Within r²SCAN ΔSCF on HSE06 geometries, a Ge atom (bonded to 1 Cl at 2.22 Å and 3 Ge at 2.43 to 2.55 Å; bonded to the added Cl; 0.8 Å into the Ge from the interface) at a Ge dangling bond (backed by three Ge) with added Cl (charge 0; 0.2 Å into the amorphous HfO2 from the interface) in a stack of HfO2/Ge(001) stack (remark: atoms' shifts narrowly missed their lab check; one small model of the interface; includes a wider rearrangement of the stack) is found to have a Ge 2p CLS vs. the average BE inside defect-free Ge of 0.57 eV.

Within r²SCAN ΔSCF, Ge on Zn's site in zinc-blende ZnSe (F-43m) (charge +2, atom: Ge with 4 Se at 2.41 Å, part of the defect) (remark: such values missed their lab check; less sure, as charge may have moved towards the hole) is found to have a Ge 2p binding energy minus that of germanium substituting for zinc in charge state 0 of 2.15 eV and a final-state contribution to the Ge 2p core-level shift relative to Ge on the Zn site in charge state 0 of -0.23 eV.